* HfN in Fm3̄m, no. 225, F bound to the Hf vacancy: PBEsol on rescaled r2SCAN geometries (remark: not checked against measurements) base-10 logarithm of the number of vacancies per host atom needed to bind half of the fluorine atoms at 100 °C -23.3, base-10 logarithm of the number of vacancies per host atom needed to bind half of the fluorine atoms at 400 °C -13.5, base-10 logarithm of the number of vacancies per host atom needed to bind half of the fluorine atoms at 800 °C -8.9
* K₂Cu₅Te₅ in Cmcm, no. 63, structure optimized with r2SCAN, axes chosen so that c > b > a: GGA-PBEsol (remark: without dispersion, so weakly bound layers or chains may lie too far apart) resistivity–mean free path product for transport along a, constant-λ approximation 18.4 ×10⁻¹⁶ Ω m², resistivity–mean free path product for transport along b, constant-λ approximation 695 ×10⁻¹⁶ Ω m², ρ₀λ product along c (constant mean free path approximation) 121 ×10⁻¹⁶ Ω m², constant-mean-free-path ρλ (harmonic mean over the three principal axes) 46.8 ×10⁻¹⁶ Ω m²
* gaseous SiEtCl2, name: dichloro(ethyl)silicon: B2GP-PLYP-D3(BJ)//ωB97X-D3(BJ) EA (adiabatic) 2.12 eV
* the reaction MoHCp(CO)3(g) + 5 H2O2(g) → Mo(s) + 5 CO2(g) + 3 CO(g) + 8 H2(g): ωB97M(2) with measured sublimation enthalpies (remark: the same calculation in ωB97M-V missed its lab check) enthalpy change of the reaction at 298 K -13.10 eV
* F on O's site in amorphous InGaZnO4, at an O site originally bonded to Zn at 1.97 Å, Ga at 2.01 Å, In at 2.11 Å, In at 2.54 Å, Fermi level at the conduction band minimum, against ½F2 and ½O2: HSE06 (relaxed in HSE06) (remark: a learned potential made the glass; not checked against measurements; one site in one model) formation energy of the defect in the +1 charge state -1.06 eV
* splitting of surface-bound CH₃OH into surface-bound CH₂OH and one hydrogen adatom on the (001) face of beta-Mo₂N terminated by molybdenum and nitrogen: optB88-vdW//rev-vdW-DF2 (remark: the same calculation in rev-vdW-DF2 missed its lab check) E_TS − E_IS, with the adsorbed reactant as initial state 0.89 eV, transition-state energy referenced to the vapor-phase reactant -0.14 eV
* Al(223) in Fm3̄m, no. 225, miscut from (111), without reconstruction: GGA-PBEsol (remark: not checked against measurements) work function Φ 4.17 eV [expt.: Al (Fm-3m): work function = 4.3 eV (approximate value)]
* Ca⁺ + I + 2e⁻ channel of gas-phase CaI electron ionization: PBE0-D3(BJ)//ωB97X-D3(BJ) (remark: not checked against measurements) thermochemical onset at 0 K 8.97 eV
* hydroxylated hexagonal La₂O₃(0001) surface with 10.0 OH/nm², reaction O-Hf(NMe2)3* + H2O → O-Hf(NMe2)2(OH)* + HNMe2 (co-reactant's ligand exchange; following O-H* + Hf(NMe2)4 → O-Hf(NMe2)3* + HNMe2; the grafted Hf is bonded to one O and two OH of the surface), slab model with a 1.20 nm² lateral cell: r2SCAN+rVV10 Hf-O bond length of the newly formed bond in the product 2.08 Å
* pristine RuAl (110) facet, B atom (in B2H4; bonded to 3 H and B, and to Ru of the surface) of reacted B2H6 (split into B2H4 (on Ru) and 2 × H (on Ru)), at a coverage of 1.00/nm²: PBEsol ΔSCF on r2SCAN+rVV10 geometries (remark: not checked against measurements; other products may be lower) chemical shift of the boron 1s binding energy relative to B with 4 H and one B as neighbours in B₂H₆ vapour after adding the work function of the surface without adsorbate -3.76 eV
* α-Al2O3 in R-3c, interstitial Cu, charge +1, no free-carrier scattering, 1e20 defects/cm³, averaged over directions: PBEsol (partly with r2SCAN force constants) + T-matrix and Boltzmann transport (remark: the same calculation in r2SCAN missed its lab check on dopants that give free carriers; the defect's scattering is probably a little low; rough, as an atom is too loosely held to be harmonic) κ_L (300 K, massless defect, IFC perturbation only) 28.6 W/m·K
* the reaction cyclo[CH(SiH3)CHCHCHCH]* → (Cp)* + SiH3* on Si-terminated C49-TiSi2(021) (axes a < c < b): RPBE//rev-vdW-DF2 (remark: not checked against measurements) reaction energy for separately adsorbed reactants and products -0.21 eV
* loss of CH₃ from Al(CH₃)₃* to give Al(CH₃)₂* + CH₃* on Al-terminated θ-CuAl₂(001) already covered by 6.8 CH₃ per nm², slab area 1.46 × 10⁻¹⁴ cm² per cell: harmonic transition-state theory on optB88-vdW//rev-vdW-DF2 (remark: the same calculation in rev-vdW-DF2 missed its lab check on clean surfaces' barriers; the surface itself rearranges; the layer rearranges into a higher form than its reference, and a lower one may exist) log10 k_fwd (s⁻¹) at 200 °C -2.1, log10 k_fwd (s⁻¹) at 300 °C 0.2, log10 k_fwd (s⁻¹) at 400 °C 1.7, log₁₀(k_−1/s⁻¹), reverse step, per site with θ = 1 for each reacting adsorbate, T = 300 °C 8.5, log10(s_r) at 300 °C, with s_r the reactive sticking coefficient without blocking by the layer -11.7
* amorphous form of Ga₂O₃, Ga atom (bonded to 4 O; 3.50 Å from the defect) at an O vacancy holding one H (charge -1; as H on metal; the missing O was bonded to 3 Ga; nearest metals Ga at 1.6 Å, Ga at 1.9 Å, Ga at 2.4 Å, Ga at 3.2 Å and Ga at 3.5 Å): HSE06 on r2SCAN geometries (remark: such values missed their lab check; a learned potential made the glass; metals trap two of the electrons, and in HSE06 such forms are almost never as stable as charge +1; the sign means little, as η is near 1) C_Q(⁷¹Ga) 12.5 MHz
* interstitial H in amorphous In-Ga-Zn oxide (In:Ga:Zn = 4:1:1), charge -1, as a hydroxyl whose O is bonded to Ga at 1.84 Å, In at 2.20 Å, with the next O 2.26 Å from H: r²SCAN (remark: a learned potential made the glass; this method's wavenumbers just missed their lab check) harmonic O-H stretching frequency 3703 cm⁻¹, O–H distance 0.967 Å, H Bader charge 0.60 e
* zinc-blende GaAs in F-43m, interstitial H, charge 0, spin 1/2, about C3v symmetry, nucleus: As with 4 Ga at 2.43 to 2.45 Å, 4.58 Å from the atom with the most spin, mean of 3 alike: HSE (remark: this charge is never the stable one; the isotropic part lacks core polarization; in a test radical the isotropic part was over 25% off the all-electron value) ⁷⁵As principal hyperfine coupling constant of smallest magnitude 34.8 MHz, intermediate-magnitude principal value of the ⁷⁵As hyperfine tensor 36.7 MHz, ⁷⁵As hyperfine principal component A_zz (largest in magnitude) 59.0 MHz